DFT results

Task: estimate the a collision-limit estimate on r2SCAN-D4//PBE0-D3(BJ) result for the gas-phase reaction Ru(Me-amd)2(CO)2 → Ru(Me-amd)(CO)2 + Me-amd (Me-amd: N,N'-dimethylacetamidinato) (remark: not checked against measurements).
Answer: log10 of an upper bound on the high-pressure rate constant in s⁻¹ at 200 °C -10.4, log10 of an upper bound on the high-pressure rate constant in s⁻¹ at 300 °C -4.8 and log10 of an upper bound on the high-pressure rate constant in s⁻¹ at 400 °C -0.8

Q: What does a collision-limit estimate on ωB97M(2)//PBE0-D3(BJ) give for the gas-phase reaction BMe2(hfac) → BMe2 + hfac (hfac: hexafluoroacetylacetonato) (remark: not checked against measurements)?
A: The log10 of an upper bound on the high-pressure rate constant in s⁻¹ at 200 °C is -39.6, the log10 of an upper bound on the high-pressure rate constant in s⁻¹ at 300 °C is -28.9 and the log10 of an upper bound on the high-pressure rate constant in s⁻¹ at 400 °C is -21.4.